Calculated properties

compound; case; functional; remark; result
(100)-(2×1) Si₀.₅Ge₀.₅ with one Cl on each dimer atom; "etch step (*Si)SiCl3 + Cl(g) → *Si• + SiCl4(g) (Cl• breaking the last Si-Si back bond; once the site has reacted with 2 Cl2), simulation cell with a 1.22 nm² cross-section parallel to the surface"; r²SCAN+rVV10; "includes the strain of a crowded layer; one random arrangement of the alloy; without the halogen atom's spin-orbit coupling"; "zero-point correction to the apparent activation barrier, measured from the separated reactants 0.00 eV; ZPVE correction to the adsorption energy before reaction 0.01 eV"
organosilicate glass (SiCOH) with one methyl group to three Si (modelled as Si30C10O55H30); reaction Si-O + NH3 → Si-NH2 + H-O of one molecule with one Si-O bond, at one 1.62 Å bond picked for a low transition state, with the attacked Si bonded to 4 O, and the leaving O to 2 Si at an angle of 122° to the bond; r²SCAN+rVV10; the glass is a bond-switching model; "zero-point correction to ETS, with the free gas and the empty glass as reference -0.03 eV; ΔZPE of reaction (vs. free molecule + bare glass) 0.09 eV"
Si(100)-(2×1):Cl with one Cl on each dimer atom; "etch step Cl(g) → Cl (on its neighbour Si), with the surface's Ge-Si (the named bond) parted (the first reaction of Cl• near the Ge-Si dimer bond of (*Si)2(*SiCl)GeCl; Ge in place of the reacting Si atom), simulation cell with a 1.18 nm² cross-section parallel to the surface"; r²SCAN+rVV10; "its electronic state is in doubt; the etchant has already bound at the start; the saddle may be that of another motion; without the halogen atom's spin-orbit coupling"; zero-point correction to the apparent activation barrier, measured from the separated reactants 0.01 eV
GeO₂ with an amorphous structure; reaction Ge-O + HF → Ge-F + H-O of one molecule with one Ge-O bond, for cleavage of one 1.76 Å bond selected for a low transition-state energy, where the attacked Ge has 4 O neighbors and the departing O has 2 Ge neighbors, with an Ge–O–Ge angle of 110°; r²SCAN+rVV10; "a learned potential made the glass; the attacked bond doesn't fully break"; "zero-point correction to ETS, with the free gas and the empty glass as reference -0.01 eV; ΔZPE of reaction (vs. free molecule + bare glass) 0.10 eV"
β-Si₃N₄(0001) surface with 6.0 NH₂ groups and 6.0 NH groups per nm²; "etch step (*N)2(*NH)GeF + HCl(g) → (*N)2GeClF···*NH2 (HCl adding across the Ge-N back bond (to *NH); Ge in place of the reacting Si atom), computational cell spanning 1.50 nm² in the surface plane"; r²SCAN+rVV10; -; "ZPE(TS) − ZPE(separated reactants) 0.00 eV; zero-point term in the energy of reaction, referenced to the separated reactants 0.17 eV"
clean Cu(111); "reaction C4H4N* + H2 → pyrrole + H* at a full inhibitor layer of pyrrole (bound by pyrrole → C4H4N* + ½ H2; 4.0 per nm²), cell footprint 1.48 nm²"; r²SCAN+rVV10; -; ZPE(TS) − ZPE(separated reactants) 0.07 eV
Al₃O₃N with an amorphous structure; reaction Al-N + H2O → Al-OH + H-N of one molecule with one Al-N bond, one site selected for low TS energy, d(Al–N) = 1.87 Å, attacked Al with 3 O and 1 N neighbors, leaving N with 4 Al, ∠Al–N–Al = 87°, 116°, 129° from the attacked bond; r²SCAN+rVV10; "a learned potential made the glass; other bonds change too; rough, as the saddle's unstable mode wasn't resolved; the attacked bond doesn't fully break"; zero-point correction to ETS, with the free gas and the empty glass as reference 0.03 eV
non-crystalline SiO₂ with 4.1 surface OH groups per square nanometer; reaction O-H* + InCp → O-In* + CpH (InCp = (cyclopentadienyl)indium), cell footprint 1.45 nm²; r²SCAN+rVV10; "one patch of a glass that a learned potential made; the slab has a lower form"; ZPE(TS) − ZPE(separated reactants) -0.13 eV
amorphous SiOCN network in which 11% of the atoms are hydrogen (simulation cell Si₄₀O₄₀N₁₈C₁₀H₁₄); reaction Si-N + H2O → Si-OH + H-N of one molecule with one Si-N bond, at an individual 1.73 Å Si–N linkage chosen for a low-lying transition state, target Si bearing 2 O, 1 N and 1 C, departing N shared by 3 Si at 107° and 135° to that linkage; r²SCAN+rVV10; "the glass is a bond-switching model; rough, as the saddle's unstable mode wasn't resolved; the attacked bond doesn't fully break"; zero-point correction to ETS, with the free gas and the empty glass as reference 0.12 eV
a-SiCN:H (39 at.% H, Si₃₆N₂₂C₂₈H₅₄); reaction Si-N + H2S → Si-SH + H-N of one molecule with one Si-N bond, one typical scissile bond (1.73 Å), attack at Si bearing 2 N and 2 C, leaving-group N attached to 1 H and 2 Si at 121° and 123° to the scissile bond; r²SCAN+rVV10; "the glass is a bond-switching model; the attacked bond doesn't fully break"; "zero-point correction to ETS, with the free gas and the empty glass as reference 0.13 eV; ΔZPE of reaction (vs. free molecule + bare glass) 0.20 eV"
organosilicate glass (SiCOH) with CH3/Si = 1 (Si₂₂C₂₂O₃₃H₆₆ model); reaction Si-O + HBr → Si-Br + H-O of one molecule with one Si-O bond, at one 1.64 Å bond picked for a low transition state, with the attacked Si bonded to O at 1.61, O at 1.64, O at 1.64 and C at 1.84 Å, and the leaving O to 2 Si at an angle of 127° to the bond; r²SCAN+rVV10; "the glass is a bond-switching model; rough, as the saddle's unstable mode wasn't resolved"; zero-point correction to ETS, with the free gas and the empty glass as reference 0.13 eV
Sc₂O₃ with an amorphous structure; reaction Sc-O + H2O → Sc-OH + H-O of one molecule with one Sc-O bond, one representative bond of length 2.14 Å between the attacked Sc (bound to 6 O) and the departing O (bound to 4 Sc, at 97°, 98° and 118° to the bond); r²SCAN+rVV10; "a learned potential made the glass; other bonds change too; rough, as the saddle's unstable mode wasn't resolved; the attacked bond doesn't fully break"; zero-point correction to ETS, with the free gas and the empty glass as reference 0.05 eV
a-Si:H supercell of composition H₁₂Si₁₀₈ (hydrogen atomic fraction 10%); reaction Si-Si + HF → Si-F + H-Si of one molecule with one Si-Si bond, single site chosen for low TS energy: bond length 2.45 Å, attacked Si bound to 4 Si, leaving Si bound to 4 Si at 102°, 114° and 118° to the reacting bond; r²SCAN+rVV10; "a learned potential made the glass; other bonds change too; some cells of the glass have a lower form; the highest of 4 saddles; a higher saddle may lie on the way"; zero-point correction to ETS, with the free gas and the empty glass as reference -0.11 eV
borosilicate glass with a 4:15 molar ratio of boron to silicon (model composition Si₃₀B₈O₇₂); reaction B-O + H2O → B-OH + H-O of one molecule with one B-O bond, local environment of one typical 1.37 Å bond: 3 O around the attacked B, 1 B and 1 Si around the departing O, with a 130° bond angle at the latter; r²SCAN+rVV10; the glass is a bond-switching model; "zero-point correction to ETS, with the free gas and the empty glass as reference 0.00 eV; ΔZPE of reaction (vs. free molecule + bare glass) 0.12 eV"
bare Si(001)-2×1 surface with one Ga atom occupying the closest equivalent top-layer position that has no bond to the site; reaction PH3(g) → PH2* + H* (dissociative adsorption) at the two atoms of one dimer (bare Si and bare Si), cell cross-section 2.36 nm² parallel to the surface; r²SCAN+rVV10; -; "ΔZPE of the transition state relative to the separated reactants 0.00 eV; change in the product's energy relative to the separated reactants on including ZPE 0.06 eV"
methylated silica glass (SiCOH) with three Si atoms for every two methyl groups (simulation cell Si₂₇C₁₈O₄₅H₅₄); reaction Si-O + HCl → Si-Cl + H-O of one molecule with one Si-O bond, for one 1.63 Å Si–O bond selected for low transition-state energy, attacked Si coordinated by 3 O and 1 C, leaving O by 2 Si, Si–O–Si angle 140°; r²SCAN+rVV10; "the glass is a bond-switching model; rough, as the saddle's unstable mode wasn't resolved"; zero-point correction to ETS, with the free gas and the empty glass as reference 0.13 eV
GeSe₂ with an amorphous structure; reaction Se-Se + HF → Se-F + H-Se of one molecule with one Se-Se bond, at one 2.31 Å bond picked as typical, with the attacked Se bonded to 1 Se and 1 Ge, and the leaving Se to 1 Se and 1 Ge at an angle of 100° to the bond; r²SCAN+rVV10; "a learned potential made the glass; the attacked bond doesn't fully break"; "zero-point correction to ETS, with the free gas and the empty glass as reference -0.04 eV; ΔZPE of reaction (vs. free molecule + bare glass) -0.03 eV"
HfO₂ with an amorphous structure; reaction Hf-O + H2 → Hf-H + H-O of one molecule with one Hf-O bond, one representative bond of length 2.17 Å between the attacked Hf (bound to 7 O) and the departing O (bound to 4 Hf, at 101°, 106° and 130° to the bond); r²SCAN+rVV10; "a learned potential made the glass; rough, as the saddle's unstable mode wasn't resolved; the attacked bond doesn't fully break"; zero-point correction to ETS, with the free gas and the empty glass as reference 0.19 eV
InGaZnO₄ with an amorphous structure; reaction Ga-O + H2 → Ga-H + H-O of one molecule with one Ga-O bond, one representative bond, r = 2.01 Å, attacked atom Ga (neighbors O ×5), leaving atom O (neighbors Ga ×2, Zn ×2, angles to the bond 89°/106°/126°); r²SCAN+rVV10; "a learned potential made the glass; other bonds change too; reducing the cations instead may be far more favourable"; "zero-point correction to ETS, with the free gas and the empty glass as reference 0.17 eV; ΔZPE of reaction (vs. free molecule + bare glass) 0.25 eV"
hydrogenated amorphous silicon nitride (SiN:H) with 20% H (modelled as Si44N62H26); reaction Si-N + NH3 → Si-NH2 + H-N of one molecule with one Si-N bond, at one 1.78 Å bond picked for a low transition state, with the attacked Si bonded to 1 H and 3 N, and the leaving N to 3 Si at angles of 107° and 120° to the bond; r²SCAN+rVV10; "the glass is a bond-switching model; rough, as the saddle's unstable mode wasn't resolved"; zero-point correction to ETS, with the free gas and the empty glass as reference 0.12 eV
hydrogenated amorphous silicon carbonitride (SiCN:H) with 21% H (modelled as Si46N32C26H28); reaction Si-N + NH3 → Si-NH2 + H-N of one molecule with one Si-N bond, at one 1.81 Å bond picked as typical, with the attacked Si bonded to 3 N and 1 C, and the leaving N to 3 Si at angles of 113° and 121° to the bond; r²SCAN+rVV10; "the glass is a bond-switching model; other bonds change too; this glass's gap and easiest reactions may be those of defects; rough, as the saddle's unstable mode wasn't resolved; the search may have missed a lower form"; zero-point correction to ETS, with the free gas and the empty glass as reference 0.10 eV
borophosphosilicate glass with three B and two P to 14 Si (modelled as Si28B6P4O75); reaction Si-O + HF → Si-F + H-O of one molecule with one Si-O bond, at one 1.6 Å bond picked for a low transition state, with the attacked Si bonded to 4 O, and the leaving O to 2 Si at an angle of 138° to the bond; r²SCAN+rVV10; "the glass is a bond-switching model; the highest of 2 saddles"; zero-point correction to ETS, with the free gas and the empty glass as reference -0.03 eV
Al₂O₃ with an amorphous structure; reaction Al-O + H2O → Al-OH + H-O of one molecule with one Al-O bond, one typical bond, r = 1.78 Å, θ(Al–O–Al) = 129°/136° to it, nearest neighbors of attacked Al: 5 O, of leaving O: 3 Al; r²SCAN+rVV10; "a learned potential made the glass; other bonds change too; rough, as the saddle's unstable mode wasn't resolved; the attacked bond doesn't fully break; a higher saddle may lie on the way"; zero-point correction to ETS, with the free gas and the empty glass as reference 0.07 eV
Si₄O₅N₂ with an amorphous structure; reaction Si-N + HF → Si-F + H-N of one molecule with one Si-N bond, for one 1.62 Å Si–N bond selected for low transition-state energy, attacked Si coordinated by 3 N and 1 O, leaving N by 2 Si, Si–N–Si angle 142°; r²SCAN+rVV10; "a learned potential made the glass; the highest of 3 saddles; rough, as the saddle's unstable mode wasn't resolved; the attacked bond doesn't fully break; a higher saddle may lie on the way"; zero-point correction to ETS, with the free gas and the empty glass as reference -0.01 eV